Relaxed structures from a DFT study of SiH2(NHtBu)2 adsorbed on bare Pd(111)

They can include metastable forms and reference structures, such as a clean host or a free molecule. Learned potentials proposed many of the starting structures, and made any amorphous part.

A slab (C8H22N2Pd100Si), relaxed in r2SCAN+rVV10 with the first 50 atoms held:
133
Lattice="13.7546 0 0 -6.8773 11.9119 0 0 0 31" pbc="T T F"
Pd 0 1.589 5
Pd 2.751 1.589 5
Pd 5.502 1.589 5
Pd 8.253 1.589 5
Pd 11.004 1.589 5
Pd -1.375 3.971 5
Pd 1.376 3.971 5
Pd 4.127 3.971 5
Pd 6.878 3.971 5
Pd 9.629 3.971 5
Pd -2.751 6.354 5
Pd 0 6.354 5
Pd 2.751 6.354 5
Pd 5.502 6.354 5
Pd 8.253 6.354 5
Pd -4.126 8.736 5
Pd -1.375 8.736 5
Pd 1.376 8.736 5
Pd 4.127 8.736 5
Pd 6.878 8.736 5
Pd -5.502 11.118 5
Pd -2.751 11.118 5
Pd 0 11.118 5
Pd 2.751 11.118 5
Pd 5.502 11.118 5
Pd 1.376 0.795 7.246
Pd 4.127 0.795 7.246
Pd 6.878 0.795 7.246
Pd 9.629 0.795 7.246
Pd 12.38 0.795 7.246
Pd 0 3.177 7.246
Pd 2.751 3.177 7.246
Pd 5.502 3.177 7.246
Pd 8.253 3.177 7.246
Pd 11.004 3.177 7.246
Pd -1.375 5.559 7.246
Pd 1.376 5.559 7.246
Pd 4.127 5.559 7.246
Pd 6.878 5.559 7.246
Pd 9.629 5.559 7.246
Pd -2.751 7.942 7.246
Pd 0 7.942 7.246
Pd 2.751 7.942 7.246
Pd 5.502 7.942 7.246
Pd 8.253 7.942 7.246
Pd -4.126 10.324 7.246
Pd -1.375 10.324 7.246
Pd 1.376 10.324 7.246
Pd 4.127 10.324 7.246
Pd 6.878 10.324 7.246
Pd -1.364 2.377 9.469
Pd 1.389 2.374 9.473
Pd 4.142 2.372 9.475
Pd 6.893 2.375 9.475
Pd 9.642 2.375 9.467
Pd -2.736 4.769 9.5
Pd 0.02 4.76 9.483
Pd 2.767 4.755 9.477
Pd 5.515 4.756 9.478
Pd 8.263 4.76 9.482
Pd -4.103 7.127 9.516
Pd -1.365 7.132 9.51
Pd 1.39 7.143 9.483
Pd 4.141 7.14 9.472
Pd 6.896 7.138 9.489
Pd -5.474 9.51 9.503
Pd -2.736 9.508 9.517
Pd 0.004 9.513 9.5
Pd 2.758 9.518 9.482
Pd 5.523 9.517 9.48
Pd -6.862 11.899 9.473
Pd -4.109 11.897 9.475
Pd -1.365 11.898 9.475
Pd 1.385 11.9 9.471
Pd 4.138 11.897 9.471
Pd 0.024 1.573 11.728
Pd 2.778 1.571 11.728
Pd 5.529 1.57 11.731
Pd 8.281 1.566 11.732
Pd 11.031 1.562 11.728
Pd -1.329 3.923 11.728
Pd 1.419 3.933 11.739
Pd 4.154 3.937 11.74
Pd 6.889 3.934 11.74
Pd 9.638 3.914 11.721
Pd 2.801 6.319 11.735
Pd 5.5 6.319 11.738
Pd 4.15 8.717 11.728
Pd -5.495 11.128 11.736
Pd -2.726 11.117 11.749
Pd 0.045 11.127 11.739
Pd 2.783 11.106 11.737
Pd 5.516 11.109 11.733
Pd -2.729 6.272 11.838
Pd 0.07 6.293 11.755
Pd 8.236 6.293 11.768
Pd -4.131 8.73 11.84
Pd 1.444 8.735 11.77
Pd 6.848 8.742 11.769
Pd -1.323 8.752 11.836
H 0.101 7.891 12.59
H 8.169 7.914 12.582
Si -2.731 8.316 13.58
H 10.614 3.988 13.837
H -4.638 10.835 13.831
H -2.18 11.529 13.872
H 8.745 5.625 14.046
H -1.443 6.392 14.033
N -2.44 6.611 14.049
H -1.667 4.158 14.808
C 11.004 4.307 14.817
C -4.64 10.843 14.934
C 9.135 5.958 15.019
C -2.225 11.531 14.976
C -3.112 5.765 15.084
N -2.862 9.141 15.063
H 8.857 7.004 15.162
H 4.385 0.63 15.29
H -5.378 10.113 15.27
H -1.223 11.293 15.34
H -4.946 11.84 15.254
C -3.249 10.51 15.469
H 10.57 3.657 15.579
H 8.652 5.362 15.795
H -2.409 8.648 15.821
C -2.592 6.146 16.479
H -1.5 6.178 16.497
H -2.988 7.108 16.806
C -3.288 10.524 16.999
H -2.916 5.401 17.208
H -4.017 9.801 17.372
H -2.305 10.281 17.413
H -3.569 11.513 17.36

A slab (C8H22N2Pd100Si), relaxed in r2SCAN+rVV10 with the first 50 atoms held:
133
Lattice="13.7546 0 0 -6.8773 11.9119 0 0 0 31" pbc="T T F"
Pd 0 1.589 5
Pd 2.751 1.589 5
Pd 5.502 1.589 5
Pd 8.253 1.589 5
Pd 11.004 1.589 5
Pd -1.375 3.971 5
Pd 1.376 3.971 5
Pd 4.127 3.971 5
Pd 6.878 3.971 5
Pd 9.629 3.971 5
Pd -2.751 6.354 5
Pd 0 6.354 5
Pd 2.751 6.354 5
Pd 5.502 6.354 5
Pd 8.253 6.354 5
Pd -4.126 8.736 5
Pd -1.375 8.736 5
Pd 1.376 8.736 5
Pd 4.127 8.736 5
Pd 6.878 8.736 5
Pd -5.502 11.118 5
Pd -2.751 11.118 5
Pd 0 11.118 5
Pd 2.751 11.118 5
Pd 5.502 11.118 5
Pd 1.376 0.795 7.246
Pd 4.127 0.795 7.246
Pd 6.878 0.795 7.246
Pd 9.629 0.795 7.246
Pd 12.38 0.795 7.246
Pd 0 3.177 7.246
Pd 2.751 3.177 7.246
Pd 5.502 3.177 7.246
Pd 8.253 3.177 7.246
Pd 11.004 3.177 7.246
Pd -1.375 5.559 7.246
Pd 1.376 5.559 7.246
Pd 4.127 5.559 7.246
Pd 6.878 5.559 7.246
Pd 9.629 5.559 7.246
Pd -2.751 7.942 7.246
Pd 0 7.942 7.246
Pd 2.751 7.942 7.246
Pd 5.502 7.942 7.246
Pd 8.253 7.942 7.246
Pd -4.126 10.324 7.246
Pd -1.375 10.324 7.246
Pd 1.376 10.324 7.246
Pd 4.127 10.324 7.246
Pd 6.878 10.324 7.246
Pd -1.357 2.39 9.504
Pd 1.394 2.371 9.473
Pd 4.146 2.372 9.476
Pd 6.9 2.372 9.494
Pd 9.647 2.372 9.493
Pd 0.003 4.748 9.502
Pd -2.731 4.756 9.512
Pd 2.771 4.754 9.473
Pd 5.527 4.752 9.483
Pd 8.27 4.757 9.489
Pd -4.107 7.138 9.495
Pd -1.357 7.138 9.493
Pd 1.395 7.134 9.468
Pd 4.15 7.137 9.473
Pd 6.9 7.137 9.478
Pd -5.473 9.515 9.488
Pd -2.73 9.516 9.495
Pd 0.016 9.516 9.483
Pd 2.773 9.519 9.469
Pd 5.528 9.518 9.476
Pd -6.856 11.901 9.476
Pd -4.107 11.901 9.476
Pd -1.356 11.901 9.477
Pd 1.397 11.904 9.482
Pd 4.151 11.902 9.468
Pd 11.053 1.52 11.732
Pd 0.042 1.55 11.729
Pd 2.785 1.567 11.732
Pd 5.518 1.558 11.743
Pd 4.161 3.948 11.734
Pd 1.439 3.952 11.721
Pd 2.812 6.338 11.732
Pd 5.536 6.339 11.735
Pd 8.267 6.35 11.747
Pd 0.092 6.355 11.727
Pd 1.437 8.726 11.729
Pd 4.172 8.716 11.735
Pd 6.912 8.72 11.739
Pd -5.464 11.102 11.737
Pd -2.717 11.119 11.743
Pd 0.039 11.099 11.735
Pd 2.798 11.081 11.732
Pd 5.546 11.084 11.737
Pd 8.288 1.515 11.774
Pd 9.647 3.918 11.786
Pd 6.864 3.959 11.778
Pd -2.681 6.362 11.797
Pd -1.3 8.748 11.776
Pd -4.118 8.75 11.79
Pd -1.311 3.938 11.852
H 8.209 3.093 12.572
H -2.713 8.007 12.607
Si 10.633 4.98 13.531
H 0.962 3.62 13.885
H 0.137 5.971 13.907
N -1.755 3.979 14.084
H 7.229 4.911 14.147
H 11.767 2.99 14.172
H 9.481 6.653 14.546
N 9.753 5.709 14.811
H 0.22 2.379 14.911
H 8.861 3.129 14.855
C 0.504 3.434 14.871
C -0.303 5.803 14.907
H -1.155 6.476 15.025
H 7.18 6.471 14.985
C -0.7 4.345 15.081
C 7.339 5.397 15.126
H 1.263 3.621 15.634
H 0.455 6.072 15.644
C 8.728 5.122 15.71
C 8.939 3.617 15.832
H 6.555 5.018 15.786
H 9.909 3.381 16.27
H 8.167 3.188 16.474
C -1.254 4.132 16.493
H -1.561 3.094 16.639
H -2.107 4.785 16.668
H 8.716 6.874 16.987
C 8.842 5.793 17.08
H -0.483 4.362 17.231
H 9.816 5.601 17.532
H 8.069 5.418 17.754

A slab (C8H22N2Pd100Si), relaxed in rev-vdW-DF2 with the first 50 atoms held:
133
Lattice="13.844 0 0 -6.922 11.9893 0 0 0 31.2015" pbc="T T F"
Pd 0 1.599 5.032
Pd 2.769 1.599 5.032
Pd 5.538 1.599 5.032
Pd 8.307 1.599 5.032
Pd 11.076 1.599 5.032
Pd -1.384 3.997 5.032
Pd 1.385 3.997 5.032
Pd 4.154 3.997 5.032
Pd 6.923 3.997 5.032
Pd 9.692 3.997 5.032
Pd -2.769 6.395 5.032
Pd 0 6.395 5.032
Pd 2.769 6.395 5.032
Pd 5.538 6.395 5.032
Pd 8.307 6.395 5.032
Pd -4.153 8.793 5.032
Pd -1.384 8.793 5.032
Pd 1.385 8.793 5.032
Pd 4.154 8.793 5.032
Pd 6.923 8.793 5.032
Pd -5.538 11.19 5.032
Pd -2.769 11.19 5.032
Pd 0 11.19 5.032
Pd 2.769 11.19 5.032
Pd 5.538 11.19 5.032
Pd 1.385 0.8 7.293
Pd 4.154 0.8 7.293
Pd 6.923 0.8 7.293
Pd 9.692 0.8 7.293
Pd 12.46 0.8 7.293
Pd 0 3.198 7.293
Pd 2.769 3.198 7.293
Pd 5.538 3.198 7.293
Pd 8.307 3.198 7.293
Pd 11.075 3.198 7.293
Pd -1.384 5.595 7.293
Pd 1.385 5.595 7.293
Pd 4.154 5.595 7.293
Pd 6.923 5.595 7.293
Pd 9.692 5.595 7.293
Pd -2.769 7.994 7.293
Pd 0 7.994 7.293
Pd 2.769 7.994 7.293
Pd 5.538 7.994 7.293
Pd 8.307 7.994 7.293
Pd -4.153 10.391 7.293
Pd -1.384 10.391 7.293
Pd 1.385 10.391 7.293
Pd 4.154 10.391 7.293
Pd 6.923 10.391 7.293
Pd -1.376 2.394 9.528
Pd 1.394 2.392 9.533
Pd 4.165 2.39 9.534
Pd 6.934 2.392 9.535
Pd 9.701 2.392 9.528
Pd 0.016 4.795 9.541
Pd 2.78 4.789 9.537
Pd 5.547 4.789 9.538
Pd 8.313 4.793 9.541
Pd 1.394 7.192 9.543
Pd 4.164 7.189 9.533
Pd 6.937 7.188 9.548
Pd 2.773 9.582 9.542
Pd 5.554 9.582 9.54
Pd -6.911 11.979 9.533
Pd -4.14 11.977 9.535
Pd -1.377 11.977 9.536
Pd 1.391 11.979 9.532
Pd 4.162 11.977 9.533
Pd -2.758 4.804 9.559
Pd -4.134 7.176 9.576
Pd -1.379 7.182 9.572
Pd -5.514 9.574 9.562
Pd -2.758 9.573 9.575
Pd 0 9.577 9.561
Pd 0.017 1.587 11.8
Pd 2.787 1.587 11.797
Pd 5.557 1.586 11.8
Pd 8.327 1.581 11.804
Pd 11.096 1.577 11.799
Pd 9.694 3.946 11.788
Pd -1.346 3.955 11.793
Pd 1.419 3.966 11.81
Pd 4.173 3.969 11.809
Pd 6.927 3.966 11.81
Pd 0.059 6.341 11.827
Pd 8.285 6.339 11.837
Pd 2.809 6.367 11.806
Pd 5.53 6.366 11.808
Pd 1.444 8.796 11.841
Pd 4.169 8.778 11.801
Pd 6.887 8.802 11.84
Pd -5.537 11.204 11.806
Pd -2.752 11.195 11.818
Pd 0.037 11.204 11.809
Pd 2.794 11.182 11.808
Pd 5.546 11.185 11.805
Pd -2.759 6.319 11.915
Pd -4.164 8.793 11.912
Pd -1.343 8.816 11.911
H 0.084 7.951 12.673
H 8.222 7.966 12.665
Si -2.763 8.386 13.676
H 10.567 4.054 13.94
H -4.844 10.792 13.997
H -2.416 11.649 13.979
H -1.459 6.444 14.116
N -2.464 6.668 14.145
H 8.773 5.782 14.216
H -1.744 4.168 14.85
C 11.015 4.357 14.909
C -4.808 10.797 15.107
C -2.431 11.636 15.091
C -3.13 5.829 15.2
C 9.207 6.07 15.192
N -2.919 9.203 15.172
H 4.168 0.645 15.424
H 8.962 7.126 15.381
H -1.399 11.457 15.429
H -5.169 11.779 15.445
H -5.495 10.016 15.466
C -3.38 10.547 15.602
H 10.59 3.712 15.692
H -2.479 8.696 15.94
H 8.727 5.457 15.969
C -2.537 6.174 16.581
H -1.436 6.158 16.555
H -2.875 7.156 16.941
C -3.375 10.547 17.138
H -2.866 5.431 17.321
H -4.054 9.774 17.53
H -2.361 10.361 17.526
H -3.709 11.522 17.519

A slab (C8H22N2Pd100Si), relaxed in vdW-DF2 with the first 50 atoms held:
133
Lattice="14.4602 0 0 -7.2301 12.5229 0 0 0 32.5903" pbc="T T F"
Pd 0 1.671 5.256
Pd 2.892 1.671 5.256
Pd 5.784 1.671 5.256
Pd 8.676 1.671 5.256
Pd 11.569 1.671 5.256
Pd -1.445 4.175 5.256
Pd 1.447 4.175 5.256
Pd 4.339 4.175 5.256
Pd 7.231 4.175 5.256
Pd 10.123 4.175 5.256
Pd -2.892 6.68 5.256
Pd 0 6.68 5.256
Pd 2.892 6.68 5.256
Pd 5.784 6.68 5.256
Pd 8.676 6.68 5.256
Pd -4.338 9.184 5.256
Pd -1.445 9.184 5.256
Pd 1.447 9.184 5.256
Pd 4.339 9.184 5.256
Pd 7.231 9.184 5.256
Pd -5.784 11.688 5.256
Pd -2.892 11.688 5.256
Pd 0 11.688 5.256
Pd 2.892 11.688 5.256
Pd 5.784 11.688 5.256
Pd 1.447 0.836 7.618
Pd 4.339 0.836 7.618
Pd 7.231 0.836 7.618
Pd 10.123 0.836 7.618
Pd 13.015 0.836 7.618
Pd 0 3.34 7.618
Pd 2.892 3.34 7.618
Pd 5.784 3.34 7.618
Pd 8.676 3.34 7.618
Pd 11.569 3.34 7.618
Pd -1.445 5.844 7.618
Pd 1.447 5.844 7.618
Pd 4.339 5.844 7.618
Pd 7.231 5.844 7.618
Pd 10.123 5.844 7.618
Pd -2.892 8.349 7.618
Pd 0 8.349 7.618
Pd 2.892 8.349 7.618
Pd 5.784 8.349 7.618
Pd 8.676 8.349 7.618
Pd -4.338 10.854 7.618
Pd -1.445 10.854 7.618
Pd 1.447 10.854 7.618
Pd 4.339 10.854 7.618
Pd 7.231 10.854 7.618
Pd -1.435 2.497 9.945
Pd 10.138 2.494 9.945
Pd -4.324 12.511 9.946
Pd -1.433 12.51 9.947
Pd 1.457 2.498 9.952
Pd 4.353 2.496 9.953
Pd 7.248 2.499 9.954
Pd -2.879 5.019 9.974
Pd 0.019 5.01 9.958
Pd 2.906 5.001 9.956
Pd 5.796 5.002 9.958
Pd 8.685 5.007 9.96
Pd -4.318 7.5 10.001
Pd -1.44 7.506 10.004
Pd 1.458 7.514 9.966
Pd 4.352 7.509 9.951
Pd 7.248 7.508 9.971
Pd -5.745 9.993 9.999
Pd -2.878 9.991 10.005
Pd -0.008 9.997 10
Pd 2.895 10.005 9.964
Pd 5.808 10.005 9.962
Pd -7.214 12.507 9.952
Pd 1.455 12.507 9.952
Pd 4.35 12.503 9.953
Pd 8.706 1.649 12.327
Pd 11.599 1.64 12.321
Pd 0.024 1.652 12.322
Pd 2.917 1.657 12.315
Pd 5.813 1.656 12.317
Pd -1.395 4.12 12.305
Pd 1.489 4.138 12.332
Pd 4.364 4.142 12.333
Pd 7.238 4.139 12.336
Pd 10.124 4.107 12.302
Pd 2.944 6.647 12.325
Pd 5.779 6.644 12.33
Pd 4.365 9.167 12.321
Pd -5.77 11.701 12.322
Pd -2.866 11.7 12.307
Pd 0.047 11.71 12.335
Pd 2.926 11.676 12.333
Pd 5.803 11.677 12.327
Pd -2.886 6.571 12.41
Pd 0.066 6.614 12.354
Pd 8.657 6.61 12.368
Pd 1.513 9.191 12.38
Pd 7.21 9.194 12.376
Pd -4.31 9.178 12.522
Pd -1.41 9.223 12.521
H 0.112 8.285 13.113
H 8.587 8.295 13.11
Si -2.862 8.775 14.33
H -2.598 12.117 14.641
H 10.901 4.461 14.673
H -1.607 6.794 14.734
H -5.045 11.217 14.738
N -2.589 7.059 14.821
H 9.22 6.311 15.058
H -1.966 4.5 15.446
C 11.434 4.732 15.59
C -2.578 12.095 15.739
N -3.024 9.625 15.824
C -4.963 11.21 15.83
C -3.235 6.228 15.922
C 9.716 6.536 16.007
H -1.543 11.929 16.049
H 4.326 0.553 16.094
H -5.617 10.421 16.211
H -5.325 12.175 16.196
H 9.528 7.583 16.253
C -3.502 10.98 16.28
H 11.053 4.108 16.401
H -2.633 9.104 16.599
H 9.26 5.916 16.782
H -1.453 6.404 17.193
C -2.537 6.521 17.28
H -2.751 7.527 17.646
C -3.443 10.974 17.827
H -2.892 5.82 18.039
H -4.09 10.193 18.238
H -2.42 10.803 18.177
H -3.778 11.935 18.221
